Computed values

At the r2SCAN+rVV10 level, Pd (111) on top of Ba5Ta4O15 (0001), fit 2 shows a smallest cross-interface atomic separation of 2.47 Å and an interfacial dipole energy of 2.29 eV.
According to r2SCAN+rVV10, Ge2ON2 (110) on top of SiO2 (101) [P4_12_12] has a smallest cross-interface atomic separation of 1.74 Å.
At the r2SCAN+rVV10 level, TaSe3 (10-1) on top of MgGeAs2 (100) shows a smallest cross-interface atomic separation of 2.49 Å and an interfacial dipole energy of 0.719 eV.
At the r2SCAN+rVV10 level, Pcca BiGaO3(010) on P3221 SiO2(10-10) shows a smallest cross-interface atomic separation of 1.61 Å.
According to r2SCAN+rVV10, PrHg (100) on top of LiF (100) has a smallest cross-interface atomic separation of 2.80 Å and an interfacial dipole energy of 1.99 eV.
According to r2SCAN+rVV10, Al (111) on top of La4Ti3O12 (0001) has a smallest cross-interface atomic separation of 1.91 Å and an interfacial dipole energy of 2.05 eV.
According to r2SCAN+rVV10, YB12 (111) on top of Te4O9 (0001) has a smallest cross-interface atomic separation of 1.43 Å and an interfacial dipole energy of 0.531 eV.
At the r2SCAN+rVV10 level, ZrC (100) on top of ErAuSn (100) shows a smallest cross-interface atomic separation of 2.11 Å and an interfacial dipole energy of 0.149 eV.
At the r2SCAN+rVV10 level, Im-3m Fe(110) on Fm-3m MgO(100), fit 2 shows a smallest cross-interface atomic separation of 2.76 Å and an interfacial dipole energy of 2.10 eV.
At the r2SCAN+rVV10 level, HoRh (111) on top of AlAs (100), fit 3 shows a smallest cross-interface atomic separation of 2.40 Å and an interfacial dipole energy of -0.663 eV.
At the r2SCAN+rVV10 level, I-42d CdSiAs2(101) on Imma Zn2SnO4(001) [spinel (100)] shows a smallest cross-interface atomic separation of 2.13 Å.
According to r2SCAN+rVV10, Bi3Se4 (0001) on top of hexagonal ZnS (0001)A [4H polytype] has a smallest cross-interface atomic separation of 2.47 Å and an interfacial dipole energy of 0.402 eV.
At the r2SCAN+rVV10 level, Mo3Ge (100) on top of ScNbO4 (010) shows a smallest cross-interface atomic separation of 2.14 Å and an interfacial dipole energy of 0.532 eV.
At the r2SCAN+rVV10 level, Pb2O3 (10-2) on top of trigonal SiO2 (10-10) shows a smallest cross-interface atomic separation of 1.63 Å and an interfacial dipole energy of -3.86 eV.
According to r2SCAN+rVV10, rock-salt NbN (100) on top of Ag2BaGeS4 (001) has a smallest cross-interface atomic separation of 2.51 Å and an interfacial dipole energy of -0.554 eV.
At the r2SCAN+rVV10 level, Al (111) on top of GeF2 (101) shows a smallest cross-interface atomic separation of 1.78 Å and an interfacial dipole energy of -0.601 eV.
According to r2SCAN+rVV10, rock-salt NbN (100) on top of InGaAs2 (100) [zincblende (110)] has a smallest cross-interface atomic separation of 2.72 Å and an interfacial dipole energy of -1.65 eV.
According to r2SCAN+rVV10, Fm-3m Ag(100) on I-4 ZnAl2Se4(001) has a smallest cross-interface atomic separation of 2.56 Å and an interfacial dipole energy of -1.09 eV.
At the r2SCAN+rVV10 level, Au (111) on top of Li3P (10-10) shows a smallest cross-interface atomic separation of 2.40 Å and an interfacial dipole energy of 2.71 eV.
According to r2SCAN+rVV10, NiO (100) on top of Si (100) has a smallest cross-interface atomic separation of 1.73 Å and an interfacial dipole energy of -1.11 eV.
According to r2SCAN+rVV10, Mg (10-10) on top of Ba4Ta2O9 (0001) has a smallest cross-interface atomic separation of 3.73 Å and an interfacial dipole energy of 0.640 eV.
At the r2SCAN+rVV10 level, P-3m1 PdTe2(0001) on R-3 Ba2BiSbO6(0001) shows a smallest cross-interface atomic separation of 3.28 Å and an interfacial dipole energy of 1.26 eV.
At the r2SCAN+rVV10 level, CuAlS2 (101) on top of 6H SiC (10-10) shows a smallest cross-interface atomic separation of 1.84 Å.
At the r2SCAN+rVV10 level, I4/mmm TiAl3(112) on Pbcm TlF(100) shows a smallest cross-interface atomic separation of 2.86 Å and an interfacial dipole energy of 0.857 eV.
At the r2SCAN+rVV10 level, fcc Co (110) on top of cubic SrZrO3 (110) shows a smallest cross-interface atomic separation of 1.91 Å and an interfacial dipole energy of 1.32 eV.
According to r2SCAN+rVV10, Pnma Co2Si(001) on Immm Rb2PtS2(001) has a smallest cross-interface atomic separation of 3.30 Å and an interfacial dipole energy of 2.90 eV.
At the r2SCAN+rVV10 level, hexagonal C (0001) on top of SrGeTeO6 (0001), fit 3 shows a smallest cross-interface atomic separation of 3.06 Å and an interfacial dipole energy of 0.216 eV.
At the r2SCAN+rVV10 level, WO3 (001) on top of Si3Ge (110) [diamond structure (100)] shows a smallest cross-interface atomic separation of 1.67 Å and an interfacial dipole energy of 0.731 eV.
According to r2SCAN+rVV10, Hf3Ge2 (110) on top of LiI (110) has a smallest cross-interface atomic separation of 2.56 Å and an interfacial dipole energy of 1.12 eV.
At the r2SCAN+rVV10 level, SnF4 (001) on top of Si3Ge (110) [diamond structure (100)] shows a smallest cross-interface atomic separation of 1.58 Å and an interfacial dipole energy of 2.91 eV.
According to r2SCAN+rVV10, P6/mmm YCo5(10-10) on I-42m Ag2BaGeS4(110) has a smallest cross-interface atomic separation of 2.23 Å and an interfacial dipole energy of -0.120 eV.
At the r2SCAN+rVV10 level, P63/mmc Hf(0001) on Pn-3m Ag2O(110) shows a smallest cross-interface atomic separation of 1.91 Å and an interfacial dipole energy of 0.208 eV.